DFT results

RPBE//rev-vdW-DF2 predicts that Ir(CH2CHCH)(CO)3 adsorbed on Ir(111) (remark: the same calculation in rev-vdW-DF2 missed its lab check; some starts fell apart, so it may be short-lived) has a formation energy (against Ir(s), CH4(g), H2O(g) and H2(g)) of 8.62 eV.

optB88-vdW//rev-vdW-DF2 predicts that TiH(CH3)Cl2* on γ-TiAl(110) with Al termination (remark: the same calculation in rev-vdW-DF2 missed its lab check) has a formation energy (against Ti(s), CH4(g), HCl(g) and H2(g)) of -4.25 eV.

HISS predicts that N_O in amorphous Ga-Zn oxide (Ga:Zn = 5:1) (O site, pre-defect bonds to Ga of 1.79/1.88/1.91 Å, E_F = E_C, vs. ½N2 and ½O2) (remark: a learned potential made the glass; not checked against measurements, and a related check on crystals missed; a single hole may be bound too weakly; one site in one model) has a formation energy (charge 0) of 4.72 eV.

HISS gives V_O near the SiO2/Si0.75Ge0.25(110) interface, Si0.75Ge0.25 strained to Si (5.5 Å inside amorphous SiO2 from interface 2, site coordinated by 2 Si, Fermi level at the valence band maximum of Si0.75Ge0.25, relative to O2 molecules) (remark: one site in one model; not checked against measurements) a formation energy (charge +1) of 7.94 eV and a formation energy (charge 0) of 6.53 eV.

r2SCAN+rVV10//rev-vdW-DF2 gives Sc(cyclo[C(CH2)CHCHCHCH])(MeCp)2 adsorbed on Al/Sc-terminated Al3Sc(111) (remark: the same calculation in rev-vdW-DF2 missed its lab check; a bond is so stretched that an adsorbate may be little more than its pieces) a formation energy (against Sc(s), CH4(g) and H2(g)) of 16.97 eV.

r2SCAN predicts that an O vacancy near the interface of Al2O3 on 4H-SiC(0001) (3.4 Å into the amorphous Al2O3 from interface 1, the Si face, (0001), of 4H-SiC against Al2O3, at a site bonded to 3 Al, Fermi level at the VBM of 4H-SiC, against O2 molecules) (remark: one site in one model; includes a wider rearrangement of the stack; not converged with the cell's size; a lower structure may be missing; not checked against measurements) has a formation energy (charge +2) of 3.64 eV.

r2SCAN gives F_O in amorphous In-Ga oxide (In:Ga = 1:1) (O site with Ga–O = 1.84 Å and In–O = 2.02, 2.21 Å before defect formation, E_F = E_CBM, chemical potentials from ½F2 and ½O2) (remark: a learned potential made the glass; not checked against measurements; one site in one model; in a larger cell the conduction band may take its electrons) a formation energy (charge -1) of 0.49 eV.

r2SCAN predicts that amorphous indium gallium zinc oxide (In:Ga:Zn = 1:4:1 in atomic ratio) with interstitial chlorine (E_F = E_CBM, with respect to ½Cl2, site geometry at charge -1: chloride ion, d(Cl–Zn) = 2.33 Å, d(Cl–In) = 2.71 Å) (remark: a learned potential made the glass; not checked against measurements; one site in one model) has a formation energy (charge -1) of -1.27 eV.

r2SCAN+rVV10//rev-vdW-DF2 gives adsorbed Ta(HF)NF on ε-TaN(10-11) (N termination) (remark: the same calculation in rev-vdW-DF2 missed its lab check) a formation energy (against Ta(s), HF(g), NH3(g) and H2(g)) of -3.95 eV.

r2SCAN+rVV10//rev-vdW-DF2 predicts that COOH adsorbed on Mo(110) already carrying 6.2 O adatoms per square nanometre (surface cell area 1.12 nm²) (remark: the same calculation in rev-vdW-DF2 missed its lab check on clean surfaces) has a formation energy (against H2O(g), CH4(g) and H2(g)) of 0.88 eV and a change in adsorption energy from the clean surface (positive if weaker) of 0.28 eV.

RPBE//rev-vdW-DF2 predicts that SiF3* on Si-terminated TiSi2(021) (C49 phase, cell with a < c < b) (remark: the same calculation in rev-vdW-DF2 missed its lab check) has a formation energy (against HF(g), SiH4(g) and H2(g)) of -3.62 eV.

HSE06 predicts that interstitial O in amorphous In-Ga-Zn oxide (In:Ga:Zn = 1:3:6) (mean over sites, Fermi level at the conduction band minimum, against ½O2) (remark: a learned potential made the glass; not checked against measurements, and a related check on crystals missed) has a formation energy (charge 0) of 0.96 eV and a formation energy (charge -2) of -1.40 eV.

HISS predicts that an O vacancy near the interface of SiO2 on Si(110) (3.5 Å into the amorphous SiO2 from interface 1, at a site bonded to 2 Si, Fermi level at the VBM of Si, against O2 molecules) (remark: one site in one model; not checked against measurements) has a formation energy (charge +1) of 7.66 eV and a formation energy (charge 0) of 6.08 eV.

RPBE//rev-vdW-DF2 gives CH on Ni/Si-terminated NiSi(111) (remark: the same calculation in rev-vdW-DF2 missed its lab check) a formation energy (against CH4(g) and H2(g)) of 1.30 eV.

HISS gives F_O in amorphous Ga-Zn oxide (Ga:Zn = 1:2) (E_F = E_C, relative to ½F2 and ½O2, O site with Zn neighbors at 1.96, 1.97, 1.99 and 2.00 Å in the pristine host) (remark: a learned potential made the glass; not checked against measurements; one site in one model) a formation energy (charge +1) of -0.07 eV and a formation energy (charge -1) of 0.11 eV.

RPBE//rev-vdW-DF2 predicts that CH3N adsorbed on N/Ti-terminated TiN(100) (remark: the same calculation in rev-vdW-DF2 missed its lab check) has a formation energy (against CH4(g), NH3(g) and H2(g)) of 1.67 eV.

optB88-vdW//rev-vdW-DF2 gives acac adsorbed on Al/Co-terminated CoAl(110) (acac: acetylacetonate) (remark: the same calculation in rev-vdW-DF2 missed its lab check) a formation energy (against CH4(g), H2O(g) and H2(g)) of 3.41 eV.

r2SCAN gives interstitial F in amorphous In-Ga oxide (In:Ga = 1:2) (at a site where it rests at charge -1 as a fluoride ion, with F bonded to In at 2.11 Å, Ga at 2.12 Å, In at 2.46 Å, Fermi level at the conduction band minimum, against ½F2) (remark: a learned potential made the glass; not checked against measurements; one site in one model) a formation energy (charge -1) of -3.27 eV.

r2SCAN predicts that interstitial H near the interface of SiO2 on the polar faces of 4H-SiC (model 3) (5.0 Å into the 4H-SiC from interface 1, the Si face, (0001), of 4H-SiC against SiO2, bonded to 1 C + 1 Si at charge +1, bonded to 4 Si at charge -1, Fermi level at the VBM of 4H-SiC, against H2 molecules) (remark: one site in one model; not checked against measurements) has a formation energy (charge +1) of 0.88 eV and a formation energy (charge 0) of 3.00 eV.

rev-vdW-DF2 gives Hf(NH3)Cl4 on Hf/N-terminated HfN(100) (remark: this method missed its lab check; the program warned about an electronic state) a formation energy (against Hf(s), HCl(g), NH3(g) and H2(g)) of -11.09 eV.

DD-PBE0 predicts that self-trapped holes (a peroxide at charge +2) in amorphous In-Zn oxide (In:Zn = 2:1) (on atoms within a few Å of an O site at the top of the valence band, originally bonded to Zn at 1.90 Å, Zn at 2.06 Å, In at 2.19 Å, In at 2.34 Å, Fermi level at the conduction band minimum, against the perfect film) (remark: a learned potential made the glass; not checked against measurements, and a related check on crystals missed; a single hole may be bound too weakly; one site in one model) has a formation energy (charge +1) of 1.84 eV.

rev-vdW-DF2 predicts that the WO((CH3)3CN) surface species on W(110) (remark: this method missed its lab check) has a formation energy (against W(s), CH4(g), NH3(g), H2O(g) and H2(g)) of 0.49 eV.

r2SCAN predicts that F on O's site in amorphous In-Ga-Zn oxide (In:Ga:Zn = 10:1:1) (at an O site originally bonded to In at 2.08 Å, Zn at 2.09 Å, In at 2.11 Å, In at 2.52 Å, Fermi level at the conduction band minimum, against ½F2 and ½O2) (remark: a learned potential made the glass; not checked against measurements; one site in one model; may include the glass's own relaxation; the ion has left its site, so it's more like an interstitial near a neutral vacancy; in a larger cell the conduction band may take its electrons) has a formation energy (charge -1) of 0.45 eV.

HISS gives a near-interface Si vacancy in Si4O5N2/Si(001) (4-fold Si-coordinated site in Si, 5.0 Å away from interface 2, E_F = E_V(Si), μ from elemental Si) (remark: one site in one model; not checked against measurements) a formation energy (charge +2) of 3.21 eV and a formation energy (charge +1) of 3.16 eV.

r2SCAN+rVV10//rev-vdW-DF2 gives CH2C adsorbed on Al-terminated Al3Ta(110) (remark: the same calculation in rev-vdW-DF2 missed its lab check) a formation energy (against CH4(g) and H2(g)) of 2.84 eV.

HSE06 gives amorphous indium gallium zinc oxide (In:Ga:Zn = 2:1:2 in atomic ratio) with interstitial oxygen (at a site where it rests at charge 0 as a peroxide ion, with O bonded to Ga at 1.88 Å, Zn at 2.01 Å, and O bonded to In at 2.12 Å, Zn at 2.16 Å, In at 2.50 Å, Fermi level at the conduction band minimum, against ½O2) (remark: a learned potential made the glass; not checked against measurements, and a related check on crystals missed; a single hole may be bound too weakly; one site in one model) a formation energy (charge -1) of 0.60 eV.

HISS gives self-trapped holes (a peroxide at charge +2) in amorphous Ga2O3 (on atoms within a few Å of an O site at the top of the valence band, originally bonded to Ga at 1.80 Å, Ga at 1.87 Å, Ga at 2.13 Å, Fermi level at the conduction band minimum, against the perfect film) (remark: a learned potential made the glass; not checked against measurements, and a related check on crystals missed; one site in one model) a formation energy (charge +2) of 6.34 eV.

HSE06 (relaxed in HSE06) gives an interstitial O2 molecule in amorphous In-Zn oxide (In:Zn = 5:1) (at a site beside a void where it rests at charge 0 as a triplet O2 molecule, with O bonded to no metal, and O bonded to In at 2.46 Å, Fermi level at the conduction band minimum, against O2 gas) (remark: a learned potential made the glass; not checked against measurements, and a related check on crystals missed; without dispersion; one site in one model) a formation energy (charge 0) of 0.97 eV, a formation energy (charge -1) of 0.42 eV and a formation energy (charge -2) of 0.40 eV.

HSE06 (relaxed in HSE06) gives the chlorine-on-oxygen substitutional defect in amorphous indium-gallium-zinc oxide (In:Ga:Zn molar ratio of 4:2:3) (O site, pre-defect bonds to In of 2.07/2.10/2.17 Å, E_F = E_C, vs. ½Cl2 and ½O2) (remark: a learned potential made the glass; not checked against measurements; one site in one model; the ion has left its site, so it's more like an interstitial near a neutral vacancy) a formation energy (charge -1) of 2.54 eV.

optB88-vdW//rev-vdW-DF2 gives cyclo[CH2CHCHCHCHCH] adsorbed on Mo/N-terminated β-Mo2N(001) (remark: the same calculation in rev-vdW-DF2 missed its lab check) a formation energy (against CH4(g) and H2(g)) of 4.03 eV.

rev-vdW-DF2 gives CCHCHCCHCC/Rh(211) (remark: this method missed its lab check) a formation energy (against CH4(g) and H2(g)) of 7.07 eV.

HISS predicts that hydrogen interstitial near the interface between monoclinic HfO2(001) and amorphous SiO2 (5.6 Å into the monoclinic HfO2 from interface 2, bonded to 1 O at charge +1, bonded to 3 Hf at charge -1, Fermi level at the VBM of monoclinic HfO2, against H2 molecules) (remark: one site in one model; its depth differs with its charge; not checked against measurements) has a formation energy (charge -1) of 5.93 eV.